{"compound": "monoclinic NbMoReS₆", "space_group": "Cm, no. 8", "method": "DFT-PBE", "computed minimum vertical band gap [eV]": 0.996}
{"compound": "monoclinic Ni₃Sb₄ (001)", "space_group": "C2/m, no. 12", "system": "15.7 Å thin film", "method": "DFT-PBEsol", "nearest-neighbor distance averaged over all atoms [Å]": 2.541, "slab thickness d between the centres of the outermost atoms [Å]": 13.69, "min. internuclear distance [Å]": 2.415}
{"compound": "Mo", "space_group": "Im-3m", "system": "(111) surface, 4.5 Å film", "method": "SCAN", "remark": "doubtful", "DOS near E_F (about ±0.2 eV) [states/eV per atom]": 0.599}
{"compound": "tetragonal TiReFeCo", "space_group": "P4mm, no. 99", "method": "PET-OMat-S (machine-learned potential)", "polycrystalline shear modulus in the Voigt-Reuss-Hill approximation [GPa]": 54.05, "VRH-averaged elastic modulus E [GPa]": 147.2, "elastic constant C11 [GPa]": 221.1, "elastic constant C12 [GPa]": 175.2, "elastic constant C13 [GPa]": 153.1, "elastic constant C33 [GPa]": 201.7}
{"compound": "rhombohedral NaHFCl (112̄0)", "space_group": "R3m, no. 160", "system": "10.2 Å thin film", "method": "DFT-PBE", "VBM depth below vacuum [eV]": 6.9}
{"compound": "BiSbSe2Te", "space_group": "R3m", "method": "optB88-vdW", "conduction-band effective mass [m_0]": 0.12}
{"compound": "hexagonal NiFe (112̄0)", "space_group": "P6̄m2, no. 187", "system": "6.2 Å thin film", "method": "DFT-PBEsol", "surface energy per unit area [J m⁻²]": 2.6}
{"compound": "In₅AlTe₆", "system": "two-dimensional crystal", "method": "rSCAN", "computed band-gap energy [eV]": 1.9}
{"compound": "orthorhombic Fe₇Ni", "space_group": "Cmmm, no. 65", "method": "DFT-PBEsol", "lattice parameter along the a axis [Å]": 5.600, "b-axis length [Å]": 7.939, "lattice constant c [Å]": 3.964}
{"compound": "monoclinic HfSnS₂Se₂", "space_group": "P2/m, no. 10", "method": "PET-OMat-S+D3(BJ) (machine-learned potential)", "bulk modulus B_0 [GPa]": 38}
{"compound": "orthorhombic NaCoF₄ (010)", "space_group": "Cmmm, no. 65", "system": "7.1 Å thin film", "method": "DFT-PBEsol", "largest on-site spin moment [Bohr magnetons]": 2.953}
{"compound": "orthorhombic CoCuGaAs", "space_group": "Pmn2₁, no. 31", "method": "PET-OMat-S (machine-learned potential)", "E_form [eV atom⁻¹]": -0.1}
{"compound": "Sc2PCl3", "space_group": "P4/mmm", "method": "DFT-r2SCAN", "remark": "doubtful", "DOS near E_F (about ±0.4 eV) [states/eV per atom]": 0.256}
{"compound": "monoclinic Zr₆CN₅", "space_group": "C2/m, no. 12", "method": "SCAN", "remark": "doubtful: it includes the strain energy of another functional's geometry", "E_form [eV atom⁻¹]": -1.9}
{"compound": "FeB-type titanium monosilicide (010)", "system": "5.4 Å thin film", "method": "DFT-PBEsol", "surface energy per unit area [J m⁻²]": 2.2}
{"compound": "monoclinic HfSi₅C₆", "space_group": "Pm, no. 6", "method": "DFT-PBE", "lattice parameter along the a axis [Å]": 5.494, "b-axis length [Å]": 3.166, "lattice constant c [Å]": 7.855}
{"compound": "TaPt3SSe7", "space_group": "P3m1", "system": "neutral S-on-Se antisite (site 5 of 7), 36-atom cell, from the pure elements", "method": "PBE+D3(BJ)", "formation energy [eV]": -0.6}
{"compound": "hexagonal WMo₂VSe₈", "space_group": "P6̄m2, no. 187", "method": "PBE+D3(BJ)", "DOS near E_F (about ±0.4 eV) [states/eV per atom]": 0.176, "spin polarization near the Fermi level [%]": -21.36, "largest on-site spin moment [Bohr magnetons]": 0.811}
{"compound": "rhombohedral InAlAsSb (112̄0)", "space_group": "R3m, no. 160", "system": "6.5 Å thin film", "method": "PET-OMat-S (machine-learned potential)", "surface energy per unit area [J m⁻²]": 0.5}
{"compound": "Cu3In2AlO6", "space_group": "C2/m", "system": "(100) surface, 7.0 Å film", "method": "PBE+U+D3(BJ)", "VBM depth below vacuum [eV]": 5.7}
{"compound": "tetragonal praseodymium oxychloride (PrOCl)", "space_group": "P4/nmm, no. 129", "system": "(100) face, 3.9 Å thin film", "method": "DFT (LDA)", "work function φ [eV]": 4.2}
{"compound": "monoclinic Al₅Ga₃N₈", "space_group": "Cm, no. 8", "method": "revPBE", "remark": "doubtful: it includes the strain energy of another functional's geometry", "E_form [eV atom⁻¹]": -0.8}
{"compound": "monoclinic CdZnCl₄", "space_group": "C2/m, no. 12", "system": "two-dimensional crystal, 1-layer", "method": "PBE+D3(BJ)", "E_form [eV atom⁻¹]": -1.1}
{"compound": "orthorhombic Cd₃SSe₂", "space_group": "Immm, no. 71", "method": "DFT-r2SCAN", "volume per atom [Å³ per atom]": 22}